Cd1 S2 Se1 Zn2 (Imm2), (100) facet, 4.0 Å film | revPBE | calculated bandgap energy: 2.76 eV
ScTaRu2Si2 (Pmn21), neutral Ru-on-Ta antisite, 24-atom cell, from the pure elements | PET-OMat-S (machine-learned potential) | E_f: 0.73 eV